compound; case; functional; remark; smallest bond length d(O–Zr) [Å]; longest O–Zr bond [Å]; distance from surface O to the bonded Hf atom of the adsorbate [Å]
hydroxylated monoclinic ZrO2(001) surface (7.5 bridging OH/nm²); "surface O atom (bonded to 2 Zr, and to Hf of the adsorbate; 0.7 Å below the adsorbate-free surface's top heavy atom; one of 2 alike) beside the adsorbed product of the step O-H* + Hf(NMe2)4 → O-Hf(NMe2)3* + HNMe2, at a coverage of 0.93/nm²"; r2SCAN+rVV10; the product may have lower forms; 2.05; 2.17; 2.14